Calculated properties

Calculations on LuFe₂Si₂ (lutetium iron silicide) (I4/mmm, no. 139) with r2SCAN meta-GGA yield a position of the reflectivity dip of 430 nm and a reflectivity at the bottom of the spectral dip of 38 %. With r2SCAN meta-GGA, we obtain for the Zr-Ni-Rh-Pt compound ZrNiRhPt (Pmmm, no. 47) a zirconium 4d occupation number per atom of 3.0, a normalized first moment of the occupied Zr 4d projected density of states about EF of -3.28 eV, a nickel 3d occupation number per atom of 8.8, a normalized first moment of the occupied Ni 3d projected density of states about EF of -1.79 eV, a rhodium 4d occupation number per atom of 8.3 and a normalized first moment of the occupied Rh 4d projected density of states about EF of -2.70 eV. Calculations on NiGaCrO₄ (nickel gallium chromium oxide) (P4₁22, no. 91) with r2SCAN+U yield a cell volume per atom of 10 A^3/atom. With r2SCAN meta-GGA, we obtain for hafnium digermanide (P6₂22, no. 180) a reflectance at 450 nm of 62 %, a reflectance at 550 nm of 60 %, a reflectance at 633 nm of 61 % and a reflectance at 650 nm of 60 %. Calculations on the Na-Mg-Bi compound NaMg₄Bi₃ (R3̄m, no. 166) with r2SCAN+rVV10 yield an average atomic basin volume of sodium from Bader analysis of 10.6 Å³, an average atomic basin volume of magnesium from Bader analysis of 8.8 Å³ and an average atomic basin volume of bismuth from Bader analysis of 63.2 Å³. With r2SCAN meta-GGA, we obtain for Na2(SH)(SeH) (Pmc21) a hydrogen 1s occupation number per atom of 0.7, a centroid of the occupied H 1s PDOS (E_VBM = 0) of -4.75 eV, a selenium 4p occupation number per atom of 4.9, a centroid of the occupied Se 4p PDOS (E_VBM = 0) of -1.18 eV, a sulfur 3p occupation number per atom of 5.0 and a centroid of the occupied S 3p PDOS (E_VBM = 0) of -1.51 eV. Calculations on Cs2KBr3 (P-3m1) with r2SCAN+rVV10 shifted to the HSE06 gap yield a long-wavelength refractive index of 1.62, a high-frequency dielectric constant of 2.64, a refractive index at 589 nm of 1.65, a zero-frequency electronic birefringence Δn(0) of 0.004, a birefringence Δn at 589 nm of 0.005 and an Abbe number of 38. With r2SCAN+rVV10, we obtain for YMnInSe3 (Cmcm) a bulk modulus B0 of 31 GPa. With r2SCAN+rVV10, we obtain for C₁₃H₁₀Br₂N₂ (C2/c, no. 15) a magnitude of e²qQ/h at the Br site of 564 MHz and a Br NQR frequency ν_NQR (highest line) of 282 MHz. Calculations on AuTaS₂ (gold tantalum sulfide) (P6̄m2, no. 187) with r2SCAN meta-GGA yield a volume-specific absorption cross-section σ_abs/V of a small sphere in H₂O (400–700 nm) of 10 μm²/μm³ and a volume-specific absorption cross-section σ_abs/V of a small sphere in H₂O (700–1350 nm) of 1.9 μm²/μm³. Calculations on Cs₂TiP₄O₁₃ (P1̄, no. 2) with r2SCAN meta-GGA yield an electron effective mass of 10.00 m_0. Calculations on Y8PdCu2 (C2/m) with r2SCAN meta-GGA yield a net magnetic moment μ of 0.1 μB/atom.